Relaxed structures from a DFT study of the reaction Si2H6(g) + H* → Si2H5* + H2(g) (exchange with a surface group; the molecule's Si atom gives one of its own H atoms to the leaving group, and takes the surface's) at a surface Sn atom next to Ge on H-covered Ge(001)-2×1

They can include metastable forms and reference structures, such as a clean host or a free molecule. Learned potentials proposed many of the starting structures, and made any amorphous part.

A slab (Ge111H54Si2Sn), relaxed in r2SCAN+rVV10 with the first 64 atoms held:
168
Lattice="16.001 0 0 0 16.001 0 0 0 27.5" pbc="T T F"
H 2 0.829 6
H 6 0.829 6
H 10.001 0.829 6
H 14.001 0.829 6
H 2 3.171 6
H 6 3.171 6
H 10.001 3.171 6
H 14.001 3.171 6
H 2 4.829 6
H 6 4.829 6
H 10.001 4.829 6
H 14.001 4.829 6
H 2 7.171 6
H 6 7.171 6
H 10.001 7.171 6
H 14.001 7.171 6
H 2 8.83 6
H 6 8.83 6
H 10.001 8.83 6
H 14.001 8.83 6
H 2 11.172 6
H 6 11.172 6
H 10.001 11.172 6
H 14.001 11.172 6
H 2 12.83 6
H 6 12.83 6
H 10.001 12.83 6
H 14.001 12.83 6
H 2 15.172 6
H 6 15.172 6
H 10.001 15.172 6
H 14.001 15.172 6
Ge 2 2 7
Ge 6 2 7
Ge 10.001 2 7
Ge 14.001 2 7
Ge 2 6 7
Ge 6 6 7
Ge 10.001 6 7
Ge 14.001 6 7
Ge 2 10.001 7
Ge 6 10.001 7
Ge 10.001 10.001 7
Ge 14.001 10.001 7
Ge 2 14.001 7
Ge 6 14.001 7
Ge 10.001 14.001 7
Ge 14.001 14.001 7
Ge 0 2 8.414
Ge 4 2 8.414
Ge 8.001 2 8.414
Ge 12.001 2 8.414
Ge 0 6 8.414
Ge 4 6 8.414
Ge 8.001 6 8.414
Ge 12.001 6 8.414
Ge 0 10.001 8.414
Ge 4 10.001 8.414
Ge 8.001 10.001 8.414
Ge 12.001 10.001 8.414
Ge 0 14.001 8.414
Ge 4 14.001 8.414
Ge 8.001 14.001 8.414
Ge 12.001 14.001 8.414
Ge 4.031 0 9.822
Ge 7.969 0 9.822
Ge 12.035 0 9.819
Ge 15.971 0 9.821
Ge 4.031 3.999 9.82
Ge 7.972 4.002 9.826
Ge 12.029 4 9.821
Ge 15.972 3.998 9.818
Ge 4.033 8 9.827
Ge 7.968 8.001 9.826
Ge 12.026 8 9.828
Ge 15.968 8.001 9.822
Ge 4.031 12.002 9.82
Ge 7.972 12 9.826
Ge 12.029 12.001 9.821
Ge 15.972 12.003 9.817
Ge 2.001 0 11.149
Ge 10.004 0 11.142
Ge 2 3.998 11.146
Ge 1.999 8.001 11.15
Ge 2 12.003 11.146
Ge 10.003 4.008 11.159
Ge 9.993 8 11.164
Ge 10.003 11.993 11.159
Ge 5.999 0 11.32
Ge 14.003 0 11.317
Ge 5.997 3.997 11.318
Ge 14.003 3.992 11.307
Ge 6.003 8.001 11.331
Ge 13.999 8 11.319
Ge 5.997 12.004 11.318
Ge 14.004 12.008 11.307
Ge 2.001 2 12.512
Ge 10.004 1.998 12.508
Ge 1.998 5.997 12.509
Ge 9.994 6.005 12.538
Ge 1.998 10.004 12.51
Ge 9.995 9.996 12.538
Ge 2.001 14.001 12.512
Ge 10.004 14.004 12.508
Ge 5.999 1.998 12.783
Ge 14.003 1.999 12.777
Ge 5.989 5.99 12.786
Ge 14.003 5.986 12.764
Ge 5.989 10.011 12.786
Ge 14.004 10.015 12.764
Ge 6 14.003 12.784
Ge 14.003 14.002 12.777
Ge 0.117 1.999 14.069
Ge 3.881 2 14.074
Ge 8.122 1.98 14.066
Ge 11.887 1.997 14.066
Ge 8.094 5.933 14.086
Ge 0.109 5.991 14.059
Ge 3.873 5.994 14.077
Ge 11.905 5.991 14.069
Ge 0.109 10.01 14.059
Ge 3.874 10.006 14.078
Ge 11.905 10.01 14.069
Ge 8.094 10.069 14.085
Ge 0.117 14.002 14.069
Ge 3.881 14 14.074
Ge 8.122 14.022 14.066
Ge 11.887 14.003 14.066
Ge 0.75 0 15.331
Ge 3.245 0 15.334
Ge 8.761 0 15.333
Ge 11.255 0 15.331
Ge 0.746 3.999 15.332
Ge 3.241 3.997 15.34
Ge 8.758 3.955 15.337
Ge 11.255 3.993 15.333
Ge 0.718 8 15.31
Ge 3.206 8 15.31
Ge 0.746 12.002 15.332
Ge 3.241 12.004 15.34
Ge 8.758 12.047 15.337
Ge 11.255 12.008 15.333
Ge 11.431 8.001 15.371
Sn 8.777 8.001 15.526
H 5.95 6.299 16.733
H 5.952 9.701 16.729
H 0.211 -0.001 16.772
H 3.78 0 16.776
H 8.22 0 16.773
H 11.794 0 16.772
H 0.204 4.001 16.771
H 3.776 3.997 16.781
H 8.222 3.962 16.779
H 11.791 3.988 16.775
H 0.194 8 16.756
H 3.688 7.999 16.773
H 12.11 8.001 16.751
H 0.204 11.998 16.771
H 3.776 12.005 16.782
H 8.221 12.037 16.778
H 11.791 12.014 16.775
H 8.238 8.002 17.164
Si 5.83 6.827 18.121
Si 5.825 9.177 18.117
H 4.567 6.303 18.704
H 4.556 9.699 18.69
H 6.968 6.299 18.916
H 6.957 9.713 18.918

A slab (Ge111H54Si2Sn), relaxed in r2SCAN+rVV10 with the first 64 atoms held:
168
Lattice="16.001 0 0 0 16.001 0 0 0 27.5" pbc="T T F"
H 2 0.829 6
H 6 0.829 6
H 10.001 0.829 6
H 14.001 0.829 6
H 2 3.171 6
H 6 3.171 6
H 10.001 3.171 6
H 14.001 3.171 6
H 2 4.829 6
H 6 4.829 6
H 10.001 4.829 6
H 14.001 4.829 6
H 2 7.171 6
H 6 7.171 6
H 10.001 7.171 6
H 14.001 7.171 6
H 2 8.83 6
H 6 8.83 6
H 10.001 8.83 6
H 14.001 8.83 6
H 2 11.172 6
H 6 11.172 6
H 10.001 11.172 6
H 14.001 11.172 6
H 2 12.83 6
H 6 12.83 6
H 10.001 12.83 6
H 14.001 12.83 6
H 2 15.172 6
H 6 15.172 6
H 10.001 15.172 6
H 14.001 15.172 6
Ge 2 2 7
Ge 6 2 7
Ge 10.001 2 7
Ge 14.001 2 7
Ge 2 6 7
Ge 6 6 7
Ge 10.001 6 7
Ge 14.001 6 7
Ge 2 10.001 7
Ge 6 10.001 7
Ge 10.001 10.001 7
Ge 14.001 10.001 7
Ge 2 14.001 7
Ge 6 14.001 7
Ge 10.001 14.001 7
Ge 14.001 14.001 7
Ge 0 2 8.414
Ge 4 2 8.414
Ge 8.001 2 8.414
Ge 12.001 2 8.414
Ge 0 6 8.414
Ge 4 6 8.414
Ge 8.001 6 8.414
Ge 12.001 6 8.414
Ge 0 10.001 8.414
Ge 4 10.001 8.414
Ge 8.001 10.001 8.414
Ge 12.001 10.001 8.414
Ge 0 14.001 8.414
Ge 4 14.001 8.414
Ge 8.001 14.001 8.414
Ge 12.001 14.001 8.414
Ge 4.03 0 9.819
Ge 7.969 0 9.82
Ge 12.039 0.001 9.816
Ge 15.972 0 9.821
Ge 4.027 3.997 9.817
Ge 7.973 4.001 9.824
Ge 12.033 4 9.821
Ge 15.971 3.999 9.82
Ge 4.033 8.001 9.826
Ge 7.968 8.002 9.826
Ge 12.025 8.002 9.83
Ge 15.967 8.001 9.824
Ge 4.029 12.001 9.82
Ge 7.973 11.999 9.826
Ge 12.029 11.998 9.825
Ge 15.97 12.001 9.821
Ge 2.001 -0.001 11.149
Ge 10.008 0.004 11.134
Ge 2 4 11.149
Ge 1.999 8.001 11.15
Ge 2 12 11.15
Ge 10.006 4.007 11.154
Ge 9.992 8.005 11.167
Ge 10.002 11.988 11.163
Ge 5.996 0.001 11.314
Ge 14.004 0.001 11.316
Ge 5.994 3.992 11.308
Ge 14.004 3.997 11.315
Ge 6.003 8.004 11.33
Ge 13.998 8.001 11.324
Ge 5.996 12.004 11.314
Ge 14.002 12.002 11.317
Ge 2.001 2 12.512
Ge 10.005 1.997 12.504
Ge 1.998 6 12.512
Ge 10.001 6.004 12.531
Ge 1.998 10.001 12.515
Ge 2.002 14 12.513
Ge 10.012 14.008 12.495
Ge 9.988 9.994 12.554
Ge 5.999 1.997 12.778
Ge 14.004 1.999 12.779
Ge 5.985 5.984 12.768
Ge 14.004 5.992 12.778
Ge 5.989 10.015 12.787
Ge 13.999 10.007 12.783
Ge 5.995 14.005 12.774
Ge 14.005 14.003 12.777
Ge 8.123 14.034 14.037
Ge 0.119 2 14.071
Ge 3.883 1.999 14.072
Ge 8.121 1.978 14.058
Ge 11.885 1.997 14.066
Ge 8.09 5.923 14.054
Ge 0.117 5.999 14.071
Ge 3.878 5.997 14.072
Ge 11.897 5.997 14.08
Ge 0.115 10.001 14.072
Ge 3.877 10.003 14.079
Ge 11.893 10.002 14.092
Ge 8.084 10.07 14.106
Ge 0.118 14.002 14.069
Ge 3.883 14 14.075
Ge 11.888 14.007 14.063
Ge 0.752 0 15.332
Ge 3.248 0 15.334
Ge 8.758 -0.001 15.324
Ge 11.251 0 15.329
Ge 0.751 3.999 15.333
Ge 3.246 3.998 15.333
Ge 8.752 3.956 15.322
Ge 11.248 3.992 15.331
Ge 0.752 8 15.331
Ge 3.249 7.999 15.334
Ge 0.747 12.002 15.332
Ge 3.24 12.002 15.338
Ge 11.253 12.017 15.337
Ge 8.759 12.074 15.317
Ge 11.389 7.994 15.398
Sn 8.725 7.972 15.532
H 6.253 10.091 16.746
H 0.215 -0.001 16.774
H 3.783 0.002 16.776
H 11.787 -0.001 16.772
H 0.214 3.998 16.774
H 3.783 4 16.775
H 8.209 3.97 16.762
H 11.776 3.984 16.777
H 0.215 7.998 16.773
H 3.785 7.997 16.776
H 12.064 7.989 16.78
H 0.208 12.005 16.773
H 3.767 12.003 16.783
H 11.776 12.035 16.783
H 8.215 12.147 16.756
H 8.21 15.989 16.761
H 8.088 7.868 17.13
H 9.602 10.113 17.789
Si 6.416 10.396 18.194
H 5.971 11.794 18.426
Si 8.636 10.139 18.92
H 5.523 9.486 18.959
H 8.797 8.878 19.688
H 8.999 11.279 19.802

A slab (Ge111H54Si2Sn), relaxed in r2SCAN+rVV10 with the first 64 atoms held:
168
Lattice="16.001 0 0 0 16.001 0 0 0 27.5" pbc="T T F"
H 2 0.829 6
H 6 0.829 6
H 10.001 0.829 6
H 14.001 0.829 6
H 2 3.171 6
H 6 3.171 6
H 10.001 3.171 6
H 14.001 3.171 6
H 2 4.829 6
H 6 4.829 6
H 10.001 4.829 6
H 14.001 4.829 6
H 2 7.171 6
H 6 7.171 6
H 10.001 7.171 6
H 14.001 7.171 6
H 2 8.83 6
H 6 8.83 6
H 10.001 8.83 6
H 14.001 8.83 6
H 2 11.172 6
H 6 11.172 6
H 10.001 11.172 6
H 14.001 11.172 6
H 2 12.83 6
H 6 12.83 6
H 10.001 12.83 6
H 14.001 12.83 6
H 2 15.172 6
H 6 15.172 6
H 10.001 15.172 6
H 14.001 15.172 6
Ge 2 2 7
Ge 6 2 7
Ge 10.001 2 7
Ge 14.001 2 7
Ge 2 6 7
Ge 6 6 7
Ge 10.001 6 7
Ge 14.001 6 7
Ge 2 10.001 7
Ge 6 10.001 7
Ge 10.001 10.001 7
Ge 14.001 10.001 7
Ge 2 14.001 7
Ge 6 14.001 7
Ge 10.001 14.001 7
Ge 14.001 14.001 7
Ge 0 2 8.414
Ge 4 2 8.414
Ge 8.001 2 8.414
Ge 12.001 2 8.414
Ge 0 6 8.414
Ge 4 6 8.414
Ge 8.001 6 8.414
Ge 12.001 6 8.414
Ge 0 10.001 8.414
Ge 4 10.001 8.414
Ge 8.001 10.001 8.414
Ge 12.001 10.001 8.414
Ge 0 14.001 8.414
Ge 4 14.001 8.414
Ge 8.001 14.001 8.414
Ge 12.001 14.001 8.414
Ge 4.032 0 9.821
Ge 7.969 0 9.821
Ge 12.036 0 9.819
Ge 15.971 0 9.821
Ge 4.029 3.998 9.819
Ge 7.973 4.001 9.825
Ge 12.03 4.001 9.823
Ge 15.971 3.999 9.82
Ge 4.033 8 9.826
Ge 7.969 8 9.825
Ge 12.026 8 9.829
Ge 15.967 8 9.823
Ge 4.028 12.003 9.819
Ge 7.973 12 9.824
Ge 12.031 12 9.823
Ge 15.971 12.002 9.82
Ge 2.001 0 11.149
Ge 10.004 -0.001 11.141
Ge 2 3.999 11.148
Ge 1.999 8 11.149
Ge 2 12.001 11.148
Ge 10.003 4.009 11.159
Ge 9.994 8 11.165
Ge 10.003 11.993 11.157
Ge 5.999 0 11.318
Ge 14.003 0 11.318
Ge 5.996 3.993 11.312
Ge 14.004 3.997 11.314
Ge 6.004 8 11.328
Ge 13.999 8 11.323
Ge 5.996 12.008 11.311
Ge 14.004 12.004 11.314
Ge 2.001 2 12.512
Ge 10.004 1.997 12.506
Ge 1.997 5.999 12.511
Ge 9.995 6.004 12.54
Ge 1.997 10.001 12.511
Ge 9.994 9.997 12.536
Ge 2.001 14.001 12.512
Ge 10.004 14.003 12.507
Ge 6 1.998 12.781
Ge 14.004 1.999 12.778
Ge 5.989 5.985 12.776
Ge 14.004 5.992 12.777
Ge 5.988 10.016 12.774
Ge 14.004 10.009 12.776
Ge 6 14.003 12.781
Ge 14.003 14.001 12.779
Ge 0.118 2 14.071
Ge 3.883 1.999 14.072
Ge 8.123 1.979 14.063
Ge 11.886 1.997 14.065
Ge 8.09 5.929 14.08
Ge 0.117 5.998 14.071
Ge 3.878 5.997 14.071
Ge 11.897 5.994 14.081
Ge 0.117 10.003 14.071
Ge 3.878 10.004 14.071
Ge 11.897 10.007 14.076
Ge 8.089 10.073 14.073
Ge 0.118 14.001 14.07
Ge 3.883 14.001 14.072
Ge 8.122 14.022 14.064
Ge 11.886 14.002 14.067
Ge 0.752 0 15.332
Ge 3.247 0 15.333
Ge 8.76 0.001 15.331
Ge 11.254 0 15.331
Ge 0.751 3.999 15.333
Ge 3.245 3.998 15.334
Ge 8.757 3.953 15.337
Ge 11.254 3.989 15.337
Ge 0.751 8 15.329
Ge 3.248 8 15.33
Ge 0.751 12.002 15.333
Ge 3.246 12.002 15.334
Ge 8.755 12.046 15.334
Ge 11.251 12.008 15.337
Ge 11.392 8.003 15.379
Sn 8.726 8.005 15.532
H 12.09 8.007 16.749
H 0.216 -0.001 16.774
H 3.783 0 16.775
H 8.218 0.001 16.771
H 11.792 0.001 16.772
H 0.213 3.998 16.775
H 3.782 4.001 16.776
H 8.215 3.956 16.776
H 11.794 3.971 16.778
H 0.216 8 16.772
H 3.785 8.001 16.771
H 0.213 12.002 16.774
H 3.782 12.001 16.776
H 8.215 12.035 16.774
H 11.788 12.018 16.778
H 8.095 8.014 17.133
H 10.083 6.055 17.907
H 10.339 9.697 18.176
H 12.169 6.509 19.026
Si 10.694 6.649 19.125
Si 10.087 8.893 19.402
H 8.648 9.001 19.75
H 10.227 5.872 20.303
H 10.885 9.474 20.513

A slab (Ge111H52Si2Sn), relaxed in r2SCAN+rVV10 with the first 64 atoms held:
166
Lattice="16.001 0 0 0 16.001 0 0 0 27.5" pbc="T T F"
H 2 0.829 6
H 6 0.829 6
H 10.001 0.829 6
H 14.001 0.829 6
H 2 3.171 6
H 6 3.171 6
H 10.001 3.171 6
H 14.001 3.171 6
H 2 4.829 6
H 6 4.829 6
H 10.001 4.829 6
H 14.001 4.829 6
H 2 7.171 6
H 6 7.171 6
H 10.001 7.171 6
H 14.001 7.171 6
H 2 8.83 6
H 6 8.83 6
H 10.001 8.83 6
H 14.001 8.83 6
H 2 11.172 6
H 6 11.172 6
H 10.001 11.172 6
H 14.001 11.172 6
H 2 12.83 6
H 6 12.83 6
H 10.001 12.83 6
H 14.001 12.83 6
H 2 15.172 6
H 6 15.172 6
H 10.001 15.172 6
H 14.001 15.172 6
Ge 2 2 7
Ge 6 2 7
Ge 10.001 2 7
Ge 14.001 2 7
Ge 2 6 7
Ge 6 6 7
Ge 10.001 6 7
Ge 14.001 6 7
Ge 2 10.001 7
Ge 6 10.001 7
Ge 10.001 10.001 7
Ge 14.001 10.001 7
Ge 2 14.001 7
Ge 6 14.001 7
Ge 10.001 14.001 7
Ge 14.001 14.001 7
Ge 0 2 8.414
Ge 4 2 8.414
Ge 8.001 2 8.414
Ge 12.001 2 8.414
Ge 0 6 8.414
Ge 4 6 8.414
Ge 8.001 6 8.414
Ge 12.001 6 8.414
Ge 0 10.001 8.414
Ge 4 10.001 8.414
Ge 8.001 10.001 8.414
Ge 12.001 10.001 8.414
Ge 0 14.001 8.414
Ge 4 14.001 8.414
Ge 8.001 14.001 8.414
Ge 12.001 14.001 8.414
Ge 4.031 0 9.82
Ge 7.968 0 9.821
Ge 12.035 0 9.818
Ge 15.97 0.001 9.821
Ge 4.028 3.998 9.818
Ge 7.974 4.002 9.824
Ge 12.033 4 9.821
Ge 15.971 4 9.821
Ge 4.033 8.001 9.824
Ge 7.968 8.001 9.825
Ge 12.028 8.001 9.826
Ge 15.969 8.001 9.823
Ge 4.028 12.002 9.82
Ge 7.973 11.999 9.826
Ge 12.029 11.999 9.824
Ge 15.97 12.001 9.821
Ge 2 0.001 11.147
Ge 10.004 0 11.14
Ge 2 4 11.148
Ge 2 12.001 11.149
Ge 10.007 4.005 11.155
Ge 2.001 8.003 11.151
Ge 9.996 8.001 11.158
Ge 10.002 11.99 11.161
Ge 5.997 -0.001 11.317
Ge 14.002 0.001 11.317
Ge 5.995 3.994 11.31
Ge 14.003 3.998 11.316
Ge 6.001 8.004 11.327
Ge 13.999 8 11.322
Ge 5.996 12.005 11.314
Ge 14.002 12.002 11.316
Ge 2.001 2.001 12.512
Ge 10.004 1.997 12.506
Ge 1.999 6.001 12.511
Ge 10.003 6.005 12.526
Ge 2.001 10.003 12.516
Ge 9.994 9.99 12.54
Ge 1.999 14.003 12.51
Ge 10.003 14.004 12.505
Ge 5.999 1.997 12.779
Ge 14.002 2 12.78
Ge 5.991 5.988 12.77
Ge 14.003 5.995 12.779
Ge 5.99 10.015 12.782
Ge 14.001 10.004 12.78
Ge 5.998 14.003 12.78
Ge 14.001 14.003 12.777
Ge 0.119 2.001 14.071
Ge 3.883 2 14.071
Ge 8.12 1.981 14.062
Ge 11.884 1.998 14.068
Ge 8.1 5.945 14.053
Ge 0.118 6 14.071
Ge 3.882 5.997 14.07
Ge 11.893 5.997 14.08
Ge 0.116 10.002 14.071
Ge 3.88 10.008 14.082
Ge 11.893 10.001 14.083
Ge 8.093 10.053 14.081
Ge 0.115 14.005 14.067
Ge 3.88 14.003 14.071
Ge 8.12 14.023 14.061
Ge 11.885 14.005 14.065
Ge 0.751 0.001 15.331
Ge 3.246 0.001 15.332
Ge 8.757 0.001 15.33
Ge 11.251 0 15.332
Ge 0.753 4 15.332
Ge 3.248 3.999 15.333
Ge 8.747 3.968 15.319
Ge 11.244 3.993 15.332
Ge 0.752 8.001 15.331
Ge 3.249 7.999 15.33
Ge 0.742 12.005 15.329
Ge 3.235 12.009 15.337
Ge 8.756 12.042 15.322
Ge 11.25 12.01 15.33
Ge 11.384 7.998 15.397
Sn 8.714 7.987 15.569
H 0.214 0 16.773
H 3.782 0 16.775
H 8.215 0.001 16.77
H 11.788 -0.001 16.774
H 0.216 3.999 16.774
H 3.784 4.001 16.776
H 8.207 3.983 16.76
H 11.772 3.987 16.777
H 0.219 7.999 16.775
H 3.783 7.99 16.775
H 12.069 7.994 16.775
H 5.757 10.255 16.759
H 0.205 12.006 16.771
H 3.754 12.024 16.785
H 8.229 12.043 16.767
H 11.778 12.02 16.776
H 6.565 6.64 17.699
Si 7.455 7.828 17.818
Si 6.183 9.769 18.099
H 7.01 10.822 18.741
H 4.973 9.535 18.928
H 8.377 7.604 18.963
